Computed values

Task: estimate the r2SCAN+U result for trigonal nickel chromium oxide (Ni3Cr10O18) in P-3.
Answer: effective mass of electrons 14.00 m_e

Task: estimate the r2SCAN+rVV10 result for orthorhombic cesium lithium strontium chloride (Cs2LiSrCl5) in Cmc2_1.
Answer: effective mass of electrons 0.53 m_e

Q: What does r2SCAN+U give for rhombohedral lithium uranium oxide (Li7UO6) in R3?
A: The effective mass of electrons is 4.10 m_e.

Q: What does r2SCAN+rVV10 give for monoclinic CsRbAu2ZrTe4 in P2?
A: The effective mass of electrons is 0.61 m_e.

Task: estimate the r2SCAN+U+rVV10 result for triclinic cesium silver molybdenum bromide (CsAg2MoBr8) in P-1.
Answer: effective mass of electrons 1.70 m_e

Q: What does r2SCAN meta-GGA give for kesterite silver zinc tin sulfide?
A: The effective mass of electrons is 0.17 m_e.

Q: What does r2SCAN+U give for monoclinic rubidium thallium molybdenum fluoride (Rb2TlMo3F12) in C2/m?
A: The effective mass of electrons is 1.60 m_e.